Calculated properties

Compound; Space group; expt.; Theory; Density [g/cm³]; Energy above competing phases [meV/atom]; Cohesive energy [eV/atom]; States at Fermi level [per eV per atom]
Ta2Si; I4/mcm; density = 13.5 g/cm³ (C16); DFT-r2SCAN; 13.49; -4; 7.47; 0.47